r2SCAN-D4//ωB97X-D3(BJ) run on gaseous CH2F, name: fluoromethyl radical finished: adiabatic ionization energy = 9.26 eV
PBE0-D3(BJ)//ωB97X-D3(BJ) run on gaseous FeF2(CO)3, name: tricarbonyldifluoroiron (remark: not checked against measurements; a ground state's spin is unsure) finished: adiabatic ionization energy = 8.69 eV, adiabatic electron affinity = 2.07 eV, anion vertical detachment energy = 3.25 eV
r2SCAN-D4//ωB97X-D3(BJ) run on gaseous GeFCl, name: chlorofluorogermylene (remark: not checked against measurements) finished: adiabatic ionization energy = 10.59 eV, vertical electron affinity = 0.99 eV, adiabatic electron affinity = 1.21 eV, anion vertical detachment energy = 1.40 eV
ωB97M-V//ωB97X-D3(BJ) run on gaseous CCl2Br2, name: dibromodichloromethane (remark: not checked against measurements; the ion is at best metastable) finished: adiabatic ionization energy (the cation is rearranged) = 10.17 eV
CCSD(T)//ωB97X-D3(BJ) run on gaseous GaEt3, name: triethylgallium (TEGa) (remark: not checked against measurements) finished: adiabatic ionization energy = 8.06 eV
CCSD(T)//ωB97X-D3(BJ) run on gaseous AlFBr, name: bromofluoroaluminium finished: adiabatic ionization energy = 8.01 eV
ωB97M-V//ωB97X-D3(BJ) run on gaseous TiCl2(O2CH), name: dichloro(formato)titanium (remark: not checked against measurements) finished: adiabatic ionization energy = 8.49 eV
B2GP-PLYP-D3(BJ)//ωB97X-D3(BJ) run on gaseous AlCl2(NiPr2), name: dichloro(diisopropylamido)aluminium (remark: not checked against measurements) finished: adiabatic ionization energy = 7.85 eV, adiabatic electron affinity = 0.63 eV, anion vertical detachment energy = 1.84 eV
ωB97M-V//ωB97X-D3(BJ) run on gaseous (CH3)2CCHCCH2 (remark: not checked against measurements) finished: adiabatic ionization energy = 6.51 eV
B2GP-PLYP-D3(BJ)//ωB97X-D3(BJ) run on gaseous MnH(CO)4, name: tetracarbonylhydridomanganese (remark: not checked against measurements; a ground state's spin is unsure) finished: adiabatic ionization energy = 9.09 eV
CCSD(T)//ωB97X-D3(BJ) run on gaseous SF4, name: sulfur tetrafluoride finished: adiabatic ionization energy = 11.78 eV, adiabatic electron affinity = 1.47 eV
ωB97M-V//ωB97X-D3(BJ) run on gaseous GeOI2, name: diiodooxogermanium (remark: not checked against measurements) finished: adiabatic ionization energy = 9.47 eV, adiabatic electron affinity = 2.77 eV
ωB97M-V//ωB97X-D3(BJ) run on gaseous AlCl(OPh), name: chloro(phenoxo)aluminium (remark: not checked against measurements) finished: adiabatic ionization energy = 7.32 eV
B2GP-PLYP-D3(BJ)//ωB97X-D3(BJ) run on gaseous CClBrI, name: bromochloroiodomethyl radical finished: adiabatic ionization energy = 7.67 eV
PBE0-D3(BJ)//ωB97X-D3(BJ) run on gaseous CoH2F, name: fluorodihydridocobalt (remark: not checked against measurements; a ground state's spin is unsure; a species has a lower, rearranged form) finished: adiabatic ionization energy (the cation is rearranged) = 6.88 eV, vertical electron affinity = 1.34 eV
r2SCAN-D4//ωB97X-D3(BJ) run on gaseous CFBr3, name: tribromofluoromethane (remark: not checked against measurements) finished: adiabatic ionization energy (the cation is rearranged) = 10.04 eV, vertical electron affinity = 0.64 eV, adiabatic electron affinity = 1.68 eV, anion vertical detachment energy = 2.88 eV
ωB97M-V//ωB97X-D3(BJ) run on gaseous tBuBr, name: tert-butyl bromide (remark: not checked against measurements) finished: adiabatic ionization energy (the cation is in loosely held pieces) = 9.36 eV, adiabatic electron affinity (the anion is in loosely held pieces) = 0.62 eV, anion vertical detachment energy (the anion is in loosely held pieces) = 3.14 eV
ωB97M-V//ωB97X-D3(BJ) run on gaseous CH3CH2S (remark: not checked against measurements) finished: adiabatic ionization energy (the cation is rearranged) = 7.13 eV
ωB97M-V//ωB97X-D3(BJ) run on gaseous ZnEt2, name: diethylzinc (DEZ) (remark: not checked against measurements) finished: adiabatic ionization energy = 8.19 eV
ωB97M-V//ωB97X-D3(BJ) run on gaseous BH(CF3), name: hydrido(trifluoromethyl)boron (remark: not checked against measurements) finished: adiabatic ionization energy = 8.76 eV
B2GP-PLYP-D3(BJ)//ωB97X-D3(BJ) run on gaseous RuI2(CO), name: carbonyldiiodoruthenium (remark: not checked against measurements; a ground state's spin is unsure) finished: adiabatic ionization energy = 8.23 eV
PBE0-D3(BJ)//ωB97X-D3(BJ) run on gaseous TiCl, name: titanium monochloride (remark: not checked against measurements) finished: adiabatic ionization energy = 7.06 eV, vertical electron affinity = 0.94 eV, adiabatic electron affinity = 0.98 eV, anion vertical detachment energy = 1.05 eV
ωB97M-V//ωB97X-D3(BJ) run on gaseous GaBr2(NHMe2), name: dibromo(dimethylamine)gallium (remark: not checked against measurements) finished: adiabatic ionization energy = 6.28 eV
B2GP-PLYP-D3(BJ)//ωB97X-D3(BJ) run on gaseous Rh(OH), name: hydroxorhodium (remark: not checked against measurements; a ground state's spin is unsure) finished: adiabatic ionization energy = 8.39 eV, adiabatic electron affinity = 0.96 eV
ωB97M-V//ωB97X-D3(BJ) run on gaseous MoI5, name: molybdenum pentaiodide (remark: not checked against measurements; a ground state's spin is unsure) finished: adiabatic ionization energy (the cation is rearranged) = 8.15 eV
ωB97M-V//ωB97X-D3(BJ) run on gaseous PCl(OtBu), name: (tert-butoxo)chlorophosphorus (remark: not checked against measurements) finished: adiabatic ionization energy = 6.98 eV
B2GP-PLYP-D3(BJ)//ωB97X-D3(BJ) run on gaseous SiHFBr, name: bromofluorosilyl radical finished: adiabatic ionization energy = 7.88 eV
r2SCAN-D4//ωB97X-D3(BJ) run on gaseous [Al(NMe2)3]2, name: tris(dimethylamido)aluminium dimer (remark: not checked against measurements) finished: adiabatic ionization energy (the cation is rearranged) = 6.56 eV
ωB97M-V//ωB97X-D3(BJ) run on gaseous MoCl4(OtBu), name: (tert-butoxo)tetrachloromolybdenum (remark: not checked against measurements) finished: adiabatic ionization energy (the cation is rearranged) = 8.23 eV, adiabatic electron affinity = 3.58 eV, anion vertical detachment energy = 4.02 eV
r2SCAN-D4//ωB97X-D3(BJ) run on gaseous MeC≡CMe, name: 2-butyne finished: adiabatic ionization energy = 8.98 eV
B2GP-PLYP-D3(BJ)//ωB97X-D3(BJ) run on gaseous CuCp(thf), name: (cyclopentadienyl)(tetrahydrofuran)copper (remark: not checked against measurements; the double hybrid and the other functionals disagree) finished: adiabatic ionization energy = 7.13 eV
ωB97M-V//ωB97X-D3(BJ) run on gaseous Co(CO)(NO), name: carbonyl(nitrosyl)cobalt (remark: not checked against measurements; spin-contaminated) finished: adiabatic ionization energy = 7.19 eV, vertical electron affinity = 0.95 eV, adiabatic electron affinity = 1.51 eV